First-principles data

We ran r²SCAN on a (11-20) slab of Ga2CoZr6 in P-62m, hexagonal (outermost layer Zr, subsurface 2 Zr) and found that its work function is 3.6 eV.

When a (100) slab of Hg4Ni in Im-3m, cubic (outermost layer a half layer of Hg, subsurface Ni) is calculated with r²SCAN, the work function is 4.0 eV.

When a (001) slab of Co2ErSi2 in I4/mmm, tetragonal (outermost layer Er, subsurface Si) is calculated with r²SCAN, the work function is 3.0 eV.

We ran r²SCAN on a (103) slab of Pd3V2 in I4/mmm, tetragonal (outermost layer a half layer of Pd, subsurface V, Pd and Pd) and found that its work function is 4.3 eV.

We ran r²SCAN on the (0001) surface of Zr2Co3Ir in R-3m (ending in half a plane of Zr over 3 Co) and found that its work function is 3.4 eV.

We ran r²SCAN on a (110) slab of CdCu2Gd2 in P4/mbm, tetragonal (outermost layer a half layer of Cd, subsurface Gd) and found that its work function is 3.6 eV.

When the (001) surface of Ho2CoIn8 in P4/mmm (ending in 2 In over Co) is calculated with r²SCAN, the work function is 4.0 eV.

When the (100) surface of YRh2 in Fd-3m (ending in half a plane of Rh over Y) is calculated with r²SCAN, the work function is 3.7 eV.

When a (100) slab of Tl3La5 in I4/mcm, tetragonal (outermost layer La, subsurface Tl) is calculated with r²SCAN, the work function is 3.2 eV.

We ran r²SCAN on the (10-10) surface of Y6Ni20P13 in P-6 (ending in half a plane of Y over P) and found that its work function is 3.8 eV.

We ran r²SCAN on a (001) slab of Zn4MgY2 in C2/m, monoclinic (outermost layer Y, subsurface Zn) and found that its work function is 3.1 eV.

When a (010) slab of PtGe2 in Pnnm, orthorhombic (outermost layer Ge, subsurface Pt) is calculated with r²SCAN, the work function is 4.7 eV.